DFT results

Q: What does optPBE-vdW give for the (10-11) surface of Nb3W2Mo2 (space group R-3m, no. 166) (3.8 Å slab)?
A: The work function is 4.23 eV.

Q: What does PBEsol give for the (100) surface of ZrTa2C (space group Cmmm, no. 65) (9.6 Å slab)?
A: The work function is 4.44 eV.

Q: What does PBEsol give for the (100) surface of W3CrB4 (space group Imm2, no. 44) (6.1 Å slab)?
A: The work function is 4.64 eV.

Q: What does LDA give for the (100) surface of PdAuSn6Sb2 (space group C2, no. 5) (17.4 Å slab) (remark: doubtful: the cells may differ in a second way, such as a distortion that only some of them made, so their differences needn't come from the stated change)?
A: The work function is 4.54 eV.

Task: estimate the rVV10 result for the (100) surface of AuAg2In (space group I-4m2) (8.3 Å film) (remark: doubtful).
Answer: work function 4.52 eV

Q: What does LDA give for the (100) surface of Zr2InAl (space group I-4m2) (8.3 Å film)?
A: The work function is 4.06 eV.

Task: estimate the HSE12s result for the (100) surface of SrMgZnGa2 (space group I-4m2, no. 119) (8.7 Å slab).
Answer: work function 3.45 eV

Task: estimate the SOGGA result for a (10-11)-oriented film of Ni2AuIn4 (thickness: approx. 7 Å, indexing: ordered cell, substitution: Ag for outermost In).
Answer: work function 4.21 eV